LAK predicts that ReOs7 [P-6m2, hexagonal] (remark: doubtful: it includes the strain energy of another functional's geometry) has an enthalpy of mixing ΔH_mix with respect to pure P63/mmc rhenium and P63/mmc osmium of -52.01 meV atom⁻¹.